formula	system	functional	remark	average bond length around Sr [Å]	shortest nearest-neighbour bond length at the strontium atom [Å]	longest Sr nearest-neighbor bond length [Å]	Sr off-center displacement [Å]	average first-shell distance around the replaced atom in the undoped lattice [Å]
P6₃mc phase of ZnO with 1.39% of its zinc atoms replaced by strontium (5.9×10²⁰ cm⁻³)	r2SCAN cell size and shape kept as before doping, periodically spaced neutral dopants, local point group 3m	DFT-r2SCAN	not checked against measurements	2.324	2.315	2.350	0.04	1.973